According to r2SCAN+rVV10, the reaction Si-CH3 + H2S → Si-SH + CH4 of one molecule with one Si-CH3 bond in organosilicate glass (SiCOH) with two methyl groups to three Si (modelled as Si27C18O45H54) (at one 1.83 Å bond picked for a low transition state, with the attacked Si bonded to 3 O and 1 C, and the leaving C to 3 H and 1 Si at angles of 111°, 111° and 111° to the bond) (remark: the glass is a bond-switching model) has a calculated Γ-point band gap of the cell before the molecule is introduced of 6.12 eV, a calculated zone-center band gap of the supercell with the intact molecule next to the reaction site of 5.05 eV, a calculated Eg(Γ) at the transition state of 4.31 eV and a calculated Γ-point band gap of the product supercell of 5.08 eV.
At the RPBE//rev-vdW-DF2 level, C36 NbZn₂ (remark: not checked against measurements) shows a harmonic ΔG of formation at 200 °C of -0.092 eV/atom, a harmonic ΔG of formation at 300 °C of -0.083 eV/atom and a harmonic ΔG of formation at 400 °C of -0.074 eV/atom.